At the r2SCAN level, Pd5Ni (110) (P4/mmm, tetragonal) (film 5.8 angstroms in thickness) shows a surface energy of 1.80 J m⁻².
According to PBEsol, the (11-20) surface of PtAu3 (R-3m) (4.3 Å film) has a surface energy of 1.60 J m⁻².
According to BLYP, Pb2SnS3 (010) (Pmmn, orthorhombic) (film 6.2 angstroms in thickness) (remark: doubtful: it includes the strain energy of another functional's geometry) has a surface energy of 0.31 J m⁻².
According to r2SCAN, Na2LiPSe4 (100) (I-4, tetragonal) (film 10.7 angstroms in thickness) has a surface energy of 0.23 J m⁻².
At the r2SCAN level, InAl4N2P3 (11-20) (R3m, rhombohedral) (film 5.5 angstroms in thickness) shows a surface energy of 0.93 J m⁻².
At the r²SCAN+SOC level, MgHg2Te3 (100) (Cmc2_1, orthorhombic) (film 6.9 angstroms in thickness) (remark: doubtful: it includes the strain energy of another functional's geometry) shows a surface energy of 0.13 J m⁻².
At the HSE06 level, the (110) surface of Ti4TaAl5 (P4/mmm) (4.0 Å film) (remark: doubtful: it includes the strain energy of another functional's geometry) shows a surface energy of 1.89 J m⁻².
At the PET-OMat-S (machine-learned potential) level, PbSnSSe (010) (Cm, monoclinic) (film 10.6 angstroms in thickness) shows a surface energy of 0.32 J m⁻².
At the PBEsol level, Sc6N5 (110) (C2/m, monoclinic) (film 4.5 angstroms in thickness) shows a surface energy of 2.22 J m⁻².
At the HISS level, La2Zr2O5Te2 (101) (I4/mmm, tetragonal) (film 4.1 angstroms in thickness) (remark: doubtful: it includes the strain energy of another functional's geometry) shows a surface energy of 0.79 J m⁻².
At the r2SCAN level, RaCa2Sb2 (11-20) (P-3m1, trigonal) (film 10.3 angstroms in thickness) shows a surface energy of 0.62 J m⁻².
At the r2SCAN level, InGa4PAs4 (11-20) (R3m, rhombohedral) (film 4.0 angstroms in thickness) shows a surface energy of 0.52 J m⁻².
At the LDA level, the (11-20) surface of CsYMnBr6 (P312) (3.5 Å film) (remark: doubtful: it includes the strain energy of another functional's geometry) shows a surface energy of 0.24 J m⁻².
At the MACE-MPA-0 (machine-learned potential) level, Pd2B (001) (Pnnm, orthorhombic) (film 4.7 angstroms in thickness) shows a surface energy of 1.75 J m⁻².
According to r2SCAN, NbV2C2 (11-20) (R-3m, rhombohedral) (film 10.5 angstroms in thickness) has a surface energy of 3.26 J m⁻².
At the HSE06 level, the (001) surface of K2TeBr4I2 (C2/m) (6.4 Å film) shows a surface energy of 0.04 J m⁻².
At the r2SCAN level, Rb2LiCrI6 (10-10) (P-3m1, trigonal) (film 6.8 angstroms in thickness) shows a surface energy of 0.08 J m⁻².
According to PBEsol, the (010) surface of HfCo6Ga5 (Cmmm) (6.1 Å film) has a surface energy of 1.83 J m⁻².
At the r2SCAN level, MnHfSb2 (10-10) (P-3m1, trigonal) (film 13.7 angstroms in thickness) (remark: doubtful: it includes the strain energy of another functional's geometry) shows a surface energy of 0.89 J m⁻².
According to PET-MAD-S 1.6 (machine-learned potential), Zr2ZnIn (110) (P4/mmm, tetragonal) (film 4.3 angstroms in thickness) has a surface energy of 1.62 J m⁻².
At the HSE06 level, the (100) surface of HfV2P (Cmcm) (5.0 Å film) (remark: doubtful: it includes the strain energy of another functional's geometry) shows a surface energy of 2.86 J m⁻².
At the r²SCAN+D3(BJ) level, In2Ga3AsSb4 (11-20) (R3m, rhombohedral) (film 4.4 angstroms in thickness) (remark: doubtful: it includes the strain energy of another functional's geometry) shows a surface energy of 0.52 J m⁻².
According to PET-OMat-S (machine-learned potential), TmSeO3Cl (010) (Pnma, orthorhombic) (film 6.9 angstroms in thickness) has a surface energy of 0.35 J m⁻².
According to HISS, Mg3SSe2 (001) (Immm, orthorhombic) (film 11.4 angstroms in thickness) (remark: doubtful: it includes the strain energy of another functional's geometry) has a surface energy of 0.73 J m⁻².
At the HISS level, CsClF (110) (I4/mmm, tetragonal) (film 9.0 angstroms in thickness) (remark: doubtful: it includes the strain energy of another functional's geometry) shows a surface energy of 0.10 J m⁻².
According to PET-OMAD-S (machine-learned potential), the (100) surface of Sc2In3GaN6 (C2/m) (14.4 Å film) has a surface energy of 1.88 J m⁻².
According to HSEsol, Y3Ru2Zn (110) (P4/mmm, tetragonal) (film 9.6 angstroms in thickness) (remark: doubtful: it includes the strain energy of another functional's geometry) has a surface energy of 1.58 J m⁻².
At the HSE06 level, the (10-10) surface of YbZnPb (P63mc) (16.3 Å film) (remark: doubtful: it includes the strain energy of another functional's geometry) shows a surface energy of 1.02 J m⁻².
At the PBEsol level, RbKCdO2 (110) (I4mm, tetragonal) (film 8.5 angstroms in thickness) shows a surface energy of 0.17 J m⁻².
According to PBEsol+SOC, the (101) surface of U2O2Te (I4/mmm) (3.7 Å film) has a surface energy of 1.04 J m⁻².
At the r2SCAN level, Y3PtPd2In3 (10-10) (P-62m, hexagonal) (film 6.6 angstroms in thickness) shows a surface energy of 1.36 J m⁻².
At the PET-MAD-S 1.6 (machine-learned potential) level, the (10-10) surface of HfRhAs (P-62m) (17.2 Å film) shows a surface energy of 2.10 J m⁻².